{"compound": "triclinic SrCaPd2CuGe3", "space_group": "P1", "method": "r2SCAN meta-GGA", "average DOS within approximately ±0.4 eV of the Fermi level [states/eV per atom]": 0.507}
{"compound": "orthorhombic Lu9ZnGa2", "space_group": "Cmmm", "method": "HISS", "average DOS within approximately ±0.4 eV of the Fermi level [states/eV per atom]": 0.736}
{"compound": "Pd3Te8", "space_group": "R-3", "system": "+1.6% uniaxial strain along [0001]", "method": "DFT (PBEsol)", "average DOS within approximately ±0.4 eV of the Fermi level [states/eV per atom]": 0.505, "E(ε) − E(0) [meV/atom]": 1.820, "uniaxial stress σ (positive in tension) [GPa]": 1.346}
{"compound": "trigonal La9Ni2Sn3", "space_group": "P-3m1", "method": "SG4", "average DOS within approximately ±0.4 eV of the Fermi level [states/eV per atom]": 0.997}